Computed values

- Ag$_{2}$MgS$_{4}$Sn in P-42m: DSH computed direct gap E$_{g}$,dir 2.245 eV
- In2GaP2As in Cm: HSE12+SOC computed direct gap E$_{g}$,dir 1.396 eV
- MgNOY in Pmc2$_{1}$, in the unit cell of MgLaNO: hybrid DFT (HSE06) computed direct gap E$_{g}$,dir 2.804 eV
- F$_{3}$TlZn in Pm-3m: hybrid DFT (HSE06) computed direct gap E$_{g}$,dir 5.226 eV
- CdSSe$_{2}$TeZn$_{3}$ in Cm: TPSSh computed direct gap E$_{g}$,dir 1.596 eV
- Ga$_{2}$InP$_{2}$Sb in Imm2, -0.75% uniaxial deformation along [010]: hybrid DFT (HSE06) computed direct gap E$_{g}$,dir 0.847 eV, ΔE vs. the undeformed cell 0.470 meV atom⁻¹, uniaxial stress σ (positive in tension) -0.816 GPa
- chalcopyrite AlGaN$_{2}$: r2SCANh computed direct gap E$_{g}$,dir 4.148 eV
- AgAuS$_{2}$ in C2/m: vdW-DF (remark: doubtful: it relaxed to a cell whose proportions differ from the given one's by over 8%) computed direct gap E$_{g}$,dir 0.885 eV